First-principles data

Co7Al [Fm-3m] by DFT-r2SCAN → enthalpy of formation -0.07 eV per atom
MnFeCl4 [P21212] by DFT-r2SCAN → enthalpy of formation -1.34 eV per atom
SrCuCrF7 [Imma] by DFT-r2SCAN → enthalpy of formation -3.02 eV per atom
ordered Hf0.5Zr0.5O [P-6] by DFT-r2SCAN → enthalpy of formation -2.84 eV per atom
La2YP2 [I4/mmm] by DFT-r2SCAN → enthalpy of formation -1.40 eV per atom
β-InSe [P63/mmc] by DFT-r2SCAN → enthalpy of formation -0.68 eV per atom [observed: InSe (phase not stated): formation enthalpy = -118 kJ/mol (powder, 298.15 K, uncertainty 13 kJ/mol, auxiliary data not documented, oxygen combustion calorimetry)]
FeRhSb [F-43m] by DFT-PBE → enthalpy of formation -0.10 eV per atom
Au(AsF6)F2 [P-1] by r²SCAN+D4 → enthalpy of formation -1.77 eV per atom
La2CuNiO6 [C2/m] by r²SCAN+U → enthalpy of formation -2.39 eV per atom
SrSi(PO4)2 [C2/m] by DFT-r2SCAN → enthalpy of formation -2.82 eV per atom
Lu3Y2P4 [R-3m] by r²SCAN+rVV10 → enthalpy of formation -1.60 eV per atom
RbCuMnS2 [I-4m2] by DFT-r2SCAN → enthalpy of formation -1.04 eV per atom
LuWN3 [Pna21] by DFT-r2SCAN → enthalpy of formation -1.16 eV per atom
LuCl2F [P63/mmc] by r²SCAN+rVV10 → enthalpy of formation -3.19 eV per atom
Tl2MnTe2 [Ibam] by r²SCAN+rVV10 → enthalpy of formation -0.42 eV per atom
Rb2NiP2 [Pnma] by DFT-r2SCAN → enthalpy of formation -0.47 eV per atom